Calculated properties

near-interface Ge dangling bond backed by three O, GeO₂ on Ge(001), 3.7 Å into the amorphous GeO2 from interface 2, total charge 0, reaction: Ge• + HCl → Ge-Cl + H; RPBE (remark: one path at one site in one model; the released atom ends up bonded, not free; an end point may not be fully relaxed; more than one step, with one saddle converged; not checked against measurements); ETS − E(DB⁰) − E(HCl, gas) 2.03 eV